At the RPBE level, the intermetallic Hf2Ta2Rh(110) surface (space group I4/mmm) (slab: large) shows an Ead of O using RPBE of -2.424 eV. At the r2SCAN meta-GGA level, the hafnium indium antimonide Hf10In3Sb3 (space group P-62m) shows an average volume per atom of 22 Å3/atom.